Within r²SCAN, MgPd7Sb2 [I4/mmm] is found to have a N(E_F) of 0.29 per eV per atom.